According to PBEsol, the (100) surface of orthorhombic silver indium sulfide (slab thickness = 7.0 Å) has a surface energy of 0.37 J/m2. At the HSE06 level, a neutral Ti vacancy in TiTe (I41md) (36-atom cell) shows a computed gap between filled and empty levels of 0.000 eV.